Calculated properties

Compound  Symmetry  System  Theory  Remark  Isotropic ⁶⁷Zn hyperfine coupling a [MHz]  Axial ⁶⁷Zn hyperfine coupling b (A∥ = a + 2b) [MHz]
wurtzite OZn  P63mc  (N_O + Ag_Zn) complex, charge -1, spin 1/2, about C3v symmetry, nucleus: Zn with 1 N at 1.92 Å and 3 O at 1.99 to 2.02 Å, 1.92 Å from the atom with the most spin, mean of 3 alike  r2SCAN on HSE06 geometries  the isotropic part lacks core polarization  -20.4  -2.18